Calculated properties

At the PBEsol+SOC level, YbZnSbF (P4/nmm) (on the lattice of EuZnSbF) (remark: 4f levels left out) shows a calculated bandgap energy of 0.0 eV.

At the MACE-MPA-0 (machine-learned potential) level, Mn7Ru (Im-3m) shows a lowest q = 0 optical phonon frequency ν_opt (minus sign if imaginary) of -41.24 cm-1.

According to rVV10, As₂Sb₂Te₃ (R3̄m) has a bulk elastic modulus of 41 GPa.

According to rVV10, Ga7AlS8 (P3m1) has an average electron effective mass of 0.19 m_0.

According to r2SCAN+D3(BJ)-ATM, C4H6N4O3S2 (P-1) (at 2 GPa) (remark: doubtful) has a harmonic mean of the directional hole effective masses of 4.969 m_0.

At the GW (G0W0 from PBEsol) level, L21 AlRu₂Ti shows an electronic DOS in a window of about ±0.2 eV centered on the Fermi energy of 0.900 states/eV per atom and a mean magnitude of the group velocity on the Fermi surface of 3.347 10⁵ m/s.

At the r²SCAN level, RbNiF₃ (rubidium nickel fluoride) (Pm3̄m) (in the unit cell of KNiF₃) shows a net magnetic moment μ of 0.0 Bohr magnetons per atom. Measurements on unstrained RbNiF3 (6H, P63/mmc) find a saturation moment per atom of 0.152 μB.

At the HSE06 level, CaFeP₂Ru (I4̄m2) (in the unit cell of SrRuFeP₂) shows an electronic DOS in a window of about ±0.2 eV centered on the Fermi energy of 0.301 states/eV per atom.

At the r²SCAN level, AlGa₂In₄P₇ (R3m) (-0.5% strain applied along the [11̄00] axis) shows a mean strain normal to the load axis of 0.132 %.

At the LDA level, Co₄Cr₃Fe (I4/mmm) (remark: doubtful: it includes the strain energy of another functional's geometry) shows an enthalpy of formation of 0.0 eV per atom.

According to r2SCAN+D3(BJ)-ATM, C₂GeSi₄ (R3m) (+1.5% (0001) biaxial strain) has an electronic DOS in a window of about ±0.4 eV centered on the Fermi energy of 0.141 states/eV per atom.

At the SG4 level, AgCuNiSn₂ (P3m1) shows an average volume per atom of 17 Å³/atom.

According to r²SCAN, TaV4W5 (P4/mmm) has an average volume per atom of 15 Å³/atom.

At the optB88-vdW+SOC level, GaMn₂NPd (P4/mmm) (remark: not the ground state) shows an electronic DOS in a window of about ±0.2 eV centered on the Fermi energy of 0.619 states/eV per atom, a maximum site-projected spin moment of 2.094 μ_B and a maximum absolute site-resolved orbital moment m_orb of 0.034 μ_B.

According to LDA, NbPdSe (P2₁3) (remark: doubtful: it includes the strain energy of another functional's geometry) has an enthalpy of formation of -0.2 eV per atom.

According to GGA-PBEsol, K2SiBr6 (I4/m) (remark: doubtful) has a harmonic mean of the directional hole effective masses of 1.218 m_0.